First-principles data

Q: What does DFT-PBEsol give for potassium bromoplatinate in P4/mnc (+1.5% (001) biaxial strain)?
A: The lattice constant a is 7.155 Å, the lattice constant c is 10.57 Å, the density is 4.620 g/cm³, the mean distance to the nearest neighbour is 2.680 Å, the shortest distance from Br to its first shell of neighbours is 2.472 Å and the longest distance from Br to its first shell of neighbours is 2.475 Å.
In experiments on unstrained K2PtBr6 (Fm-3m), the density is 4.54 g/cm³.

Q: What does optPBE-vdW give for BiAs7O12 in P1 (remark: doubtful: it includes the strain energy of another functional's geometry)?
A: The energy of formation is -1.29 eV per atom.

Q: What does DFT-r2SCAN give for Sc2InGaO6 in R-3 (R-3 ordered phase, 67% dissimilar pairs)?
A: The volume is 12.1 Å³ per atom.

Task: estimate the DFT-PBEsol result for LaCrO3 in R-3c (+3% biaxial strain in the (10-10) plane).
Answer: largest spin moment on one atom 2.562 μB, energy relative to the unstrained cell 10.39 meV/atom and mean in-plane stress, positive in tension 6.770 GPa
In the lab, unstrained LaCrO3 (perovskite, Pnma) shows an ordered moment of 2.8 μB (for Cr).

Q: What does vdW-DF2 give for 2H-WS2 in P63/mmc?
A: The bulk modulus is 51 GPa.
In experiments on it, the bulk modulus is 61 GPa.

Task: estimate the DFT-r2SCAN result for Zr8In4GaSn3 in I4/mmm.
Answer: volume 21.7 Å³ per atom

Q: What does WC give for Ga4As3Sb in P-43m?
A: The volume is 24.7 Å³ per atom.

Q: What does HISS+SOC give for TaAg2Al2Ge in I4/mmm (using the TaNi2Al2Ge cell parameters)?
A: The theoretical band gap is 0.00 eV.

Q: What does r2SCAN+rVV10 give for MnPt2PdCo2 in P4mm (remark: doubtful)?
A: The lowest optical phonon at the zone centre (negative if imaginary) is 76.49 cm⁻¹.

Task: estimate the DFT-PBEsol result for Ir7Sn in Fm-3m (remark: doubtful).
Answer: density of states within about 0.2 eV of the Fermi level 0.789 states/eV per atom and elastic constant C44 211.8 GPa

Q: What does DD-RSH-CAM give for PbBi2HfO6 in R3?
A: The theoretical band gap is 3.72 eV.

Task: estimate the CAM-B3LYP result for Sr4Li3AgTe4F4 in I-42m.
Answer: theoretical smallest direct gap 6.156 eV

Q: What does DFT-r2SCAN give for Pb3ZnSe2Te2 in Pmm2 (remark: doubtful)?
A: The hole mass (harmonic mean over directions) is 0.281 m_e.

Q: What does DFT-PBEsol give for Ru3Si in Fm-3m?
A: The net moment is 0.39 μB per atom.

Task: estimate the DFT-PBEsol result for manganese monoarsenide in P63/mmc.
Answer: density 7.294 g/cm³, mean distance to the nearest neighbour 2.458 Å, lattice constant a 3.573 Å, lattice constant c 5.349 Å and mean distance from the Mn site to its 8 nearest neighbours 2.512 Å
In the lab, MnAs (P63/mmc) shows a density of 6.18 g/cm³ and a = 3.71, c = 5.69 Å (NiAs type).

Task: estimate the PBEsol+D3(BJ) result for 4H-SiC in P63mc (started as P63mc).
Answer: energy relative to the P3m1 structure -0.56 meV/atom